magnesium at the Σ5 (310)[001] symmetric tilt grain boundary in fcc copper, substitutional at a Cu site 3.3 Å from the GB plane, one solute per 0.81 nm²; r2SCAN meta-GGA (remark: this method missed its lab check); energy of the segregated solute minus that of the solute on a substitutional site in bulk Cu: 0.03 eV